Simulation summary

| Compound | Symmetry | Theory | Enthalpy of formation [eV/atom] |
|---|---|---|---|
| Li3Al2(PO4)3 | P1 | DFT (r2SCAN) | -2.69 |
| ScMoF6 | P4/mmm | DFT-PBE | -3.09 |